crystal, symmetry, method, result
mercury nitride (HgN2), "C2/m, no. 12", r2SCAN, formation energy 0.06 eV/atom
gold aluminum sulfide (AuAlS2), "R-3m, no. 166", PET-MAD-S 1.6 (machine-learned potential), bulk modulus 83 GPa